Calculated properties

We ran PET-OMAD-S+D3(BJ) (machine-learned potential) on a 2D form of ordered In₀.₅Ga₀.₅Se (R3m) (thickness 1 layer) and found that its energy of formation is -0.35 eV per atom. We ran MACE-MPA-0 (machine-learned potential) on ThRh₂ (P6₃/mmc) and found that its energy of formation is -0.81 eV per atom.